compound & system & functional & remark & quadrupole interaction constant C_Q of the ⁷¹Ga nucleus [MHz] \\
\hline
non-crystalline InGaZnO4 formed by cooling at 270 kelvin per picosecond & Ga atom (bonded to 5 O; 3.88 Å from the defect) at an O vacancy holding two H (charge 0; as two H on metals; the missing O was bonded to 3 Zn; nearest metals Zn at 1.6 Å, Zn at 2.1 Å, Zn at 2.3 Å, Zn at 3.1 Å and In at 3.7 Å) & HSE06 on r2SCAN geometries & such values missed their lab check; a learned potential made the glass & 10.0 \\